Zn$_{2}$Sn$_{2}$Sb$_{3}$As [#5] was studied in r2SCAN+rVV10, where its pressure derivative of the band gap equals 84.1 meV/GPa, its calculated band gap volume deformation potential equals -4.46 eV, its calculated direct-gap volume deformation potential a$_{V}$ equals -4.46 eV and its K equals 53.0 GPa.

Within r2SCAN meta-GGA, Li4Al3Si3O12Cl [P-43n] is found to have a pressure derivative of the band gap of 102 meV/GPa, a calculated band gap volume deformation potential of -5.96 eV, a calculated direct-gap volume deformation potential a$_{V}$ of -5.96 eV and a K of 58.7 GPa.